Computed values

1. As₂K₄Zn (R3̄m): HSE06 + spin-orbit coupling undoped Seebeck coefficient (900 K) -705 μV/K
2. CuCoSnS4 (Imma): r2SCAN + spin-orbit coupling (remark: The undoped crystal's own electrons and holes change the coefficient by 10 μV/K or more up to 10¹⁹ per cm³ at 600 K and up to 10²⁰ at 900 K, and the second set's often at heavier doping and lower temperature too. Those values, of which some even have their sign reversed, hang on the gap, and on giving electrons and holes the same relaxation time. r2SCAN usually makes a gap too narrow) undoped Seebeck coefficient (a, 300 K) -425 μV/K, undoped Seebeck coefficient (a, 600 K) -254 μV/K, undoped Seebeck coefficient (a, 900 K) -193 μV/K, undoped Seebeck coefficient (b, 300 K) -490 μV/K, undoped Seebeck coefficient (b, 600 K) -278 μV/K, undoped Seebeck coefficient (b, 900 K) -215 μV/K
3. CdGa4Sb4S (R3m): HSE06 + spin-orbit coupling undoped Seebeck coefficient (a, 300 K) -79 μV/K, undoped Seebeck coefficient (a, 600 K) -77 μV/K, undoped Seebeck coefficient (a, 900 K) -87 μV/K, undoped Seebeck coefficient (c, 300 K) -1025 μV/K, undoped Seebeck coefficient (c, 600 K) -572 μV/K, undoped Seebeck coefficient (c, 900 K) -423 μV/K
4. Fe₄Si₃Ti (P4/mmm): r2SCAN + spin-orbit coupling (remark: The undoped crystal's own electrons and holes change the coefficient by 10 μV/K or more up to 10¹⁹ per cm³ at 300 K, up to 10²⁰ at 600 K and up to 10²⁰ at 900 K, and the second set's often at heavier doping and lower temperature too. Those values hang on the gap, and on giving electrons and holes the same relaxation time. HSE06 gives these bands a gap of 1.10 eV) undoped Seebeck coefficient (300 K) 214 μV/K, undoped Seebeck coefficient (600 K) 153 μV/K, undoped Seebeck coefficient (900 K) 129 μV/K
5. YB4 (P4/mbm): HSE06 + spin-orbit coupling undoped Seebeck coefficient (a, 300 K) -4 μV/K, undoped Seebeck coefficient (a, 600 K) -8 μV/K, undoped Seebeck coefficient (a, 900 K) -13 μV/K, undoped Seebeck coefficient (c, 300 K) 8 μV/K, undoped Seebeck coefficient (c, 600 K) 14 μV/K, undoped Seebeck coefficient (c, 900 K) 17 μV/K
6. tetragonal InSe₂Tl: HSE06 + spin-orbit coupling undoped Seebeck coefficient (a, 600 K) 192 μV/K, undoped Seebeck coefficient (a, 900 K) 135 μV/K, undoped Seebeck coefficient (c, 600 K) -598 μV/K, undoped Seebeck coefficient (c, 900 K) -452 μV/K
7. Li₂MgPb (Fm3̄m): HSE06 + spin-orbit coupling undoped Seebeck coefficient (300 K) 2 μV/K, undoped Seebeck coefficient (600 K) 3 μV/K, undoped Seebeck coefficient (900 K) 4 μV/K
8. ordered Cd₀.₈Zn₀.₂S (R3m): r2SCAN + spin-orbit coupling undoped Seebeck coefficient (a, 900 K) -620 μV/K, undoped Seebeck coefficient (c, 900 K) -834 μV/K
9. BiIn2S4 (Imma): r2SCAN + spin-orbit coupling (remark: The undoped crystal's own electrons and holes change the coefficient by 10 μV/K or more up to 10²¹ per cm³ at 300 K, up to 10²¹ at 600 K and up to 10²¹ at 900 K, and the second set's often at heavier doping and lower temperature too. Those values, of which some even have their sign reversed, hang on the overlap, and on giving electrons and holes the same relaxation time. r2SCAN can close a real gap. HSE06 gives these bands no gap) undoped Seebeck coefficient (c, 300 K) 0 μV/K, undoped Seebeck coefficient (c, 600 K) -1 μV/K, undoped Seebeck coefficient (c, 900 K) -2 μV/K
10. ullmannite-type BiIrTe: r2SCAN + spin-orbit coupling (remark: The undoped crystal's own electrons and holes change the coefficient by 10 μV/K or more up to 10¹⁸ per cm³ at 600 K and up to 10¹⁹ at 900 K, and the second set's often at heavier doping and lower temperature too. Those values hang on the gap, and on giving electrons and holes the same relaxation time. r2SCAN usually makes a gap too narrow. HSE06 gives these bands a gap of 0.86 eV) undoped Seebeck coefficient (300 K) 142 μV/K, undoped Seebeck coefficient (600 K) 89 μV/K, undoped Seebeck coefficient (900 K) 21 μV/K
11. rhombohedral CsGeBr3 (R3m): r2SCAN + spin-orbit coupling undoped Seebeck coefficient (600 K) 384 μV/K, undoped Seebeck coefficient (900 K) 205 μV/K
12. Sb2S3 (R-3m): HSE06 + spin-orbit coupling undoped Seebeck coefficient (600 K) -178 μV/K, undoped Seebeck coefficient (900 K) -90 μV/K
13. Bi₂NiRuZr₂ (I4̄2d): r2SCAN + spin-orbit coupling (remark: The undoped crystal's own electrons and holes change the coefficient by 10 μV/K or more up to 10¹⁸ per cm³ at 600 K and up to 10¹⁹ at 900 K, and the second set's often at heavier doping and lower temperature too. Those values, of which some even have their sign reversed, hang on the gap, and on giving electrons and holes the same relaxation time. HSE06 gives these bands a gap of 0.67 eV) undoped Seebeck coefficient (a, 300 K) -124 μV/K, undoped Seebeck coefficient (a, 600 K) -94 μV/K, undoped Seebeck coefficient (a, 900 K) -93 μV/K, undoped Seebeck coefficient (c, 300 K) 330 μV/K, undoped Seebeck coefficient (c, 600 K) 152 μV/K, undoped Seebeck coefficient (c, 900 K) 79 μV/K
14. AgCu₂Se₄Ta (P4̄2m): r2SCAN + spin-orbit coupling undoped Seebeck coefficient (a, 900 K) 72 μV/K, undoped Seebeck coefficient (c, 900 K) 478 μV/K
15. As₂Ca₂Sr (P3̄m1): r2SCAN + spin-orbit coupling undoped Seebeck coefficient (a, 900 K) -690 μV/K, undoped Seebeck coefficient (c, 900 K) -260 μV/K
16. BaLiP (P6₃/mmc): HSE06 + spin-orbit coupling undoped Seebeck coefficient (a, 900 K) -271 μV/K, undoped Seebeck coefficient (c, 900 K) -134 μV/K